Computed values

compound, space group, case, theory, Seebeck coefficient α for a doping density of 1e+18/cm³ at 600 K [μV K⁻¹], Seebeck coefficient α for a doping density of 1e+19/cm³ at 600 K [μV K⁻¹], Seebeck coefficient α for a doping density of 1e+20/cm³ at 600 K [μV K⁻¹], Seebeck coefficient α for a doping density of 1e+21/cm³ at 600 K [μV K⁻¹]
TlScMo2O8, #164, n-type carriers, r²SCAN + spin-orbit coupling, -718, -520, -322, -132